Simulation summary

Task: estimate the transition-state theory on optB88-vdW//r2SCAN+rVV10 result for the reaction O-[C4H12NSi]* + Hf(NMe2)4 → O-Hf(NMe2)3* + [C4H12NSi]NMe2 (Hf(NMe2)4 = tetrakis(dimethylamido)hafnium) at a full inhibitor layer of bis(dimethylamino)dimethylsilane (bound by SiMe2(NMe2)2 + H* → SiC4H12N* + C2H7N; 2.0 per nm²), less one molecule per cell, on β-Si3N4(0001) surface terminated with 6.0 OH nm⁻² and 6.0 NH nm⁻² (1.50 nm² cell, gas at 10 Pa) (remark: not checked against measurements; a structure isn't fully relaxed; an upper limit; from a constrained structure, not a true saddle; the final products' energy is unknown; the slab has a lower form; the true top may be higher; with estimated vibrations).
Answer: common logarithm of the net per-site reaction rate in s⁻¹ at 150 °C, competition from other reactions ignored -13.3, common logarithm of the net per-site reaction rate in s⁻¹ at 250 °C, competition from other reactions ignored -10.9 and common logarithm of the net per-site reaction rate in s⁻¹ at 350 °C, competition from other reactions ignored -9.8

Q: What does transition-state theory on r2SCAN+rVV10 give for the reaction [C6H6N]* + Mo(PhEt)2 → [C6H6N]Mo(PhEt)* + PhEt (Mo(PhEt)2 = bis(ethylbenzene)molybdenum) at a full inhibitor layer of aniline (bound by aniline + OH* → C6H6N* + H2O; 4.5 per nm²) on a-Al2O3 (7.2 OH/nm²) (1.11 nm² cell, gas at 10 Pa) (remark: not checked against measurements; crowded by its periodic images; from a constrained structure, not a true saddle; one patch of a glass that a learned potential made; the slab has a lower form; with estimated vibrations)?
A: The common logarithm of the net per-site reaction rate in s⁻¹ at 150 °C, competition from other reactions ignored is -45.5, the common logarithm of the net per-site reaction rate in s⁻¹ at 250 °C, competition from other reactions ignored is -37.2 and the common logarithm of the net per-site reaction rate in s⁻¹ at 350 °C, competition from other reactions ignored is -31.6.

Task: estimate the transition-state theory on r2SCAN+rVV10 result for the reaction MoCl5 → MoCl4* + Cl* at a full inhibitor layer of trichloro(propyl)silane (bound by Si(nPr)Cl3 → SiC3H7* + 3 Cl*; 1.3 per nm²) on clean W(110) surface (1.48 nm² cell, gas at 10 Pa) (remark: not checked against measurements; from a constrained structure, not a true saddle; other bonds change too; the inhibitors move aside, over an unknown barrier; with estimated vibrations).
Answer: common logarithm of the net per-site reaction rate in s⁻¹ at 250 °C, competition from other reactions ignored 4.1, common logarithm of the net per-site reaction rate in s⁻¹ at 400 °C, competition from other reactions ignored 4.1 and common logarithm of the net per-site reaction rate in s⁻¹ at 550 °C, competition from other reactions ignored 4.0

Task: estimate the transition-state theory on optB88-vdW//r2SCAN+rVV10 result for the reaction O-H* + TiCl4 → O-TiCl3* + HCl at a full inhibitor layer of bis(dimethylamino)dimethylsilane (bound by SiMe2(NMe2)2 + H* → SiC4H12N* + C2H7N; 2.1 per nm²), less one molecule per cell, on amorphous SiO2 with 4.1 OH per nm² (1.45 nm² cell, gas at 10 Pa) (remark: not checked against measurements; a higher saddle may lie on the way; an unconfirmed saddle; one patch of a glass that a learned potential made; the reference layer relaxed to a lower form; the slab has a lower form; with estimated vibrations).
Answer: common logarithm of the net per-site reaction rate in s⁻¹ at 150 °C, competition from other reactions ignored 0.9, common logarithm of the net per-site reaction rate in s⁻¹ at 250 °C, competition from other reactions ignored 0.7 and common logarithm of the net per-site reaction rate in s⁻¹ at 350 °C, competition from other reactions ignored 0.7

Q: What does transition-state theory on rev-vdW-DF2//r2SCAN+rVV10 give for the reaction HfCl4 → HfCl3* + Cl* at a full inhibitor layer of benzenethiol (bound by PhSH + OH* → C6H5S* + H2O; 4.2 per nm²) on a-HfO2 (6.7 OH/nm²) (1.19 nm² cell, gas at 10 Pa) (remark: not checked against measurements; one patch of a glass that a learned potential made; the product can fall back, so it assumes a further step that takes 1 s; with estimated vibrations)?
A: The common logarithm of the net per-site reaction rate in s⁻¹ at 150 °C, competition from other reactions ignored is -18.5, the common logarithm of the net per-site reaction rate in s⁻¹ at 250 °C, competition from other reactions ignored is -17.6 and the common logarithm of the net per-site reaction rate in s⁻¹ at 350 °C, competition from other reactions ignored is -16.9.

Q: What does transition-state theory on optB88-vdW//r2SCAN+rVV10 give for the reaction Si2H6 → SiH2(SiH3)* + H* on p(2×2) asymmetric-dimer structure of clean Si0.5Ge0.5(100) (1.22 nm² cell, gas at 10 Pa) (remark: r2SCAN+rVV10 missed its lab check on sticking probabilities; a lower path may exist; one random arrangement of the alloy; the product can fall back, so it assumes a further step that takes 1 s)?
A: The common logarithm of the net per-site reaction rate in s⁻¹ at 150 °C, competition from other reactions ignored is 2.9, the common logarithm of the net per-site reaction rate in s⁻¹ at 250 °C, competition from other reactions ignored is 2.1, the common logarithm of the net per-site reaction rate in s⁻¹ at 350 °C, competition from other reactions ignored is 0.3 and the common logarithm of the net per-site reaction rate in s⁻¹ at 450 °C, competition from other reactions ignored is -1.5.

Task: estimate the transition-state theory on r2SCAN+rVV10 result for the reaction [C2H6N]* + Mo(PhEt)2 → [C2H6N]Mo(PhEt)* + PhEt (Mo(PhEt)2 = bis(ethylbenzene)molybdenum) at a full inhibitor layer of bis(dimethylamino)dimethylsilane (bound by SiMe2(NMe2)2 → SiC4H12N* + C2H6N*; 1.1 per nm²), less one molecule per cell, on bare TiN(100) (1.78 nm² cell, gas at 10 Pa) (remark: not checked against measurements; a structure isn't fully relaxed; from a constrained structure, not a true saddle; its electronic state is in doubt; the separated products may be too high; the true top may be higher; with estimated vibrations).
Answer: common logarithm of the net per-site reaction rate in s⁻¹ at 150 °C, competition from other reactions ignored -16.9, common logarithm of the net per-site reaction rate in s⁻¹ at 250 °C, competition from other reactions ignored -14.0 and common logarithm of the net per-site reaction rate in s⁻¹ at 350 °C, competition from other reactions ignored -12.0

Task: estimate the transition-state theory on r2SCAN+rVV10 result for the reaction C4H9S* + NH3 → BuSH + NH2* at a full inhibitor layer of butanethiol (bound by BuSH → C4H9S* + ½ H2; 6.1 per nm²) on clean Cu(111) surface (1.48 nm² cell, gas at 10 Pa) (remark: this method missed its lab check on layers' densities and losses; a higher saddle may lie on the way; other bonds change too).
Answer: common logarithm of the net per-site reaction rate in s⁻¹ at 150 °C, competition from other reactions ignored -21.7, common logarithm of the net per-site reaction rate in s⁻¹ at 250 °C, competition from other reactions ignored -16.4, common logarithm of the net per-site reaction rate in s⁻¹ at 350 °C, competition from other reactions ignored -12.8 and common logarithm of the net per-site reaction rate in s⁻¹ at 450 °C, competition from other reactions ignored -10.4

Q: What does transition-state theory on optB88-vdW//r2SCAN+rVV10 give for the reaction butanal → C4H7O* + H* (by C-H scission) on bare Ru(0001) (1.01 nm² cell, gas at 10 Pa) (remark: r2SCAN+rVV10 missed its lab check on sticking probabilities; assumes that the H is carried off)?
A: The common logarithm of the net per-site reaction rate in s⁻¹ at 150 °C, competition from other reactions ignored is 4.5, the common logarithm of the net per-site reaction rate in s⁻¹ at 250 °C, competition from other reactions ignored is 4.4, the common logarithm of the net per-site reaction rate in s⁻¹ at 350 °C, competition from other reactions ignored is 4.4 and the common logarithm of the net per-site reaction rate in s⁻¹ at 450 °C, competition from other reactions ignored is 4.4.

Task: estimate the transition-state theory on rev-vdW-DF2//r2SCAN+rVV10 result for the reaction Mo(PhEt)2 → C16H19Mo* + H* (by C-H scission; Mo(PhEt)2 = bis(ethylbenzene)molybdenum) at a full inhibitor layer of acetic acid (bound by AcOH → C2H3O* + O* + ½ H2; 3.9 per nm²) on clean Mo(110) surface (1.54 nm² cell, gas at 10 Pa) (remark: not checked against measurements; assumes that the H is carried off; its electronic state is in doubt; with estimated vibrations).
Answer: common logarithm of the net per-site reaction rate in s⁻¹ at 150 °C, competition from other reactions ignored -19.7, common logarithm of the net per-site reaction rate in s⁻¹ at 250 °C, competition from other reactions ignored -16.4 and common logarithm of the net per-site reaction rate in s⁻¹ at 350 °C, competition from other reactions ignored -14.0

Q: What does transition-state theory on r2SCAN+rVV10 give for the reaction Ru(tmm)(CO)3 → C7H5O3Ru* + H* (by C-H scission; Ru(tmm)(CO)3 = tricarbonyl(trimethylenemethane)ruthenium) at a full inhibitor layer of 3-hexyne (bound by hexyne → C6H9* + ½ H2; 3.4 per nm²), less one molecule per cell, on clean Co(0001) surface (1.47 nm² cell, gas at 10 Pa) (remark: not checked against measurements; an unconfirmed saddle; assumes that the H is carried off; the reference layer relaxed to a lower form; with estimated vibrations)?
A: The common logarithm of the net per-site reaction rate in s⁻¹ at 150 °C, competition from other reactions ignored is -1.9, the common logarithm of the net per-site reaction rate in s⁻¹ at 250 °C, competition from other reactions ignored is -1.8 and the common logarithm of the net per-site reaction rate in s⁻¹ at 350 °C, competition from other reactions ignored is -1.7.

Task: estimate the transition-state theory on optB88-vdW//r2SCAN+rVV10 result for the reaction Mo(CO)6 → Mo(CO)5* + CO on hydroxylated m-ZrO2(-111), bridging OH coverage 4.5 nm⁻² (1.33 nm² cell, gas at 10 Pa) (remark: r2SCAN+rVV10 missed its lab check on sticking probabilities).
Answer: common logarithm of the net per-site reaction rate in s⁻¹ at 150 °C, competition from other reactions ignored -4.8, common logarithm of the net per-site reaction rate in s⁻¹ at 250 °C, competition from other reactions ignored -4.0, common logarithm of the net per-site reaction rate in s⁻¹ at 350 °C, competition from other reactions ignored -3.4 and common logarithm of the net per-site reaction rate in s⁻¹ at 450 °C, competition from other reactions ignored -3.0